Calculated properties

Compound	System	Functional	Remark	Hill bulk modulus [GPa]	Hill shear modulus [GPa]
polar orthorhombic (Pca21) Hf0.5Zr0.5O2 with Al on 6.25% of the cation sites, Ti on 3.12% of the cation sites and compensating vacancies on 1.56% of the O sites	stress-free, one quasi-random Zr15Hf14Al2TiO63 cell	DFT (LDA)	not checked against measurements; uncertain, as one strain is very soft	220	97